First-principles data

Task: estimate the LDA on r2SCAN+rVV10 geometries result for a free-standing (101) film of 6 cation layers cut from tetragonal (P42/nmc) Hf0.5Zr0.5O2 (indexed on a 3.6 × 3.6 × 5.2 Å cell, Hf and Zr in alternate planes, bare, doped with 1 Ca for Hf and 1 O vacancy per 45 Å² cell, dopants in the outermost cation layer) (remark: not checked against measurements; the doped film is only metastable).
Answer: doping energy per Ca atom, rock-salt CaO source and m-HfO2 sink -1.388 eV per Ca and change in the vacuum level difference across the slab relative to the undoped slab (surface closer to the dopants minus surface farther away) -0.49 eV

Task: estimate the LDA on r2SCAN+rVV10 geometries result for an unsupported 6-cation-layer (100) slab cleaved from ferroelectric o-HfO2 (Pca21) (polar axis ∥ c, uncapped, 1×2 cell, Hf-site Ca doping in the first subsurface cation plane, 1 Ca and 1 O vacancy per 51 Å²) (remark: not checked against measurements; includes a move of the O vacancy to the surface).
Answer: doping energy per Ca atom, rock-salt CaO source and m-HfO2 sink 0.288 eV per Ca and change in the vacuum level difference across the slab relative to the undoped slab (surface closer to the dopants minus surface farther away) -0.17 eV